Tricarbonyl(trimethylenemethane)ruthenium adsorbed on a full inhibitor layer of octylphosphonic acid (bound by OctPO3H2 → PC8H18O3* + ½ H2; 5.4 per nm²) on bare Cu(111) slab (supercell area of 1.48 nm²) was studied in r2SCAN+rVV10, where its d(O_mol···H_inh), shortest equals 2.58 Å, its height of the precursor Ru atom above the topmost heavy atom of the undisturbed layer equals 3.7 Å and its q_Bader of the adsorbed molecule equals -0.01 e. The reaction O-H* + Ru(PhEt)(Et-chd) → O-Ru(PhEt)(Et-chd·H)* (Ru(PhEt)(Et-chd) = (1-ethyl-1,4-cyclohexadiene)(ethylbenzene)ruthenium) on SiO2(101) (α-cristobalite, 4.9 single SiOH/nm²) (supercell area of 1.63 nm²) was studied in optB88-vdW//r2SCAN+rVV10 (remark: r2SCAN+rVV10 missed its lab check on barriers; a lower path may exist), where its activation energy Ea referenced to the adsorbed state equals 0.88 eV and its transition-state energy relative to the separated reactants equals -0.28 eV. Within transition-state theory on optB88-vdW//r2SCAN+rVV10, the reaction C2H5S* → C2H4 + SH* at a full inhibitor layer of diethyl disulfide (bound by Et2S2 → 2 C2H5S*; 2.8 per nm²) on pristine (100) surface of TiN (supercell area of 1.78 nm²) (remark: r2SCAN+rVV10 missed its lab check on layers' densities and losses; with estimated vibrations) is found to have an Arrhenius activation energy for desorption of the gaseous product at 250 °C of 0.47 eV and a log10 of the desorption rate constant of the gaseous product in s⁻¹ at 250 °C of 10.2. Within transition-state theory on optB88-vdW//r2SCAN+rVV10, the reaction Ru(EtCp)2 → C14H17Ru* + H* (by C-H scission; Ru(EtCp)2 = bis(ethylcyclopentadienyl)ruthenium) at a full inhibitor layer of butanethiol (bound by BuSH → C4H9S* + ½ H2; 6.1 per nm²) on bare W(110) slab (1.48 nm² supercell, gas pressure 10 Pa) (remark: not checked against measurements; from a constrained structure, not a true saddle; with estimated vibrations) is found to have an Arrhenius activation energy of the surface reaction starting from the adsorbed state at 250 °C of 5.85 eV, a log10[k(250 °C)/s⁻¹] for the adsorbed precursor state reacting of -43.8 and a log10 of the reactive sticking coefficient at 250 °C of -57.2. Within rev-vdW-DF2//r2SCAN+rVV10, the reaction CCTBA → Co2(CO)5(C6H10)* + CO* (CCTBA = dicobalt hexacarbonyl tert-butylacetylene) at a full inhibitor layer of (dimethylamino)trimethylsilane (bound by SiMe3(NMe2) → SiC5H14N* + ½ H2; 1.9 per nm²) on bare Ru(0001) slab (supercell area of 1.57 nm²) (remark: not checked against measurements; the inhibitors move aside, over an unknown barrier) is found to have a ΔEr for forming the adsorbed products from the non-interacting reactants of -3.42 eV. Within r2SCAN+rVV10, the reaction Ru(acac)3 → Ru(acac)2* + acac* (Ru(acac)3 = tris(acetylacetonato)ruthenium) on a-HfO2 with a surface OH coverage of 6.7 per nm² (supercell area of 2.39 nm²) (remark: this method missed its lab check on barriers; a higher saddle may lie on the way; a lower path may exist; one patch of a glass that a learned potential made; the saddle covers only part of the step) is found to have an activation energy Ea referenced to the adsorbed state of 1.73 eV and a transition-state energy relative to the separated reactants of 0.17 eV. Within transition-state theory on HSE06-D3(BJ)//r2SCAN+rVV10, the reaction acetone → acetone* (bound by its C and its O, with one of the surface's OH pulled off it and onto the C in the product's settled form) on amorphous Al2O3 with 7.2 OH per nm² (1.11 nm² cell, gas at 10 Pa) (remark: r2SCAN+rVV10 missed its lab check on sticking probabilities; a lower path may exist; includes a surface proton's move; one patch of a glass that a learned potential made; the product can fall back, so it assumes a further step that takes 1 s; the slab has a lower form) is found to have a log10 of the site-normalized net reaction rate in s⁻¹ at 150 °C, with competing channels neglected of -7.2, a log10 of the site-normalized net reaction rate in s⁻¹ at 250 °C, with competing channels neglected of -8.8, a log10 of the site-normalized net reaction rate in s⁻¹ at 350 °C, with competing channels neglected of -9.9 and a log10 of the site-normalized net reaction rate in s⁻¹ at 450 °C, with competing channels neglected of -10.6.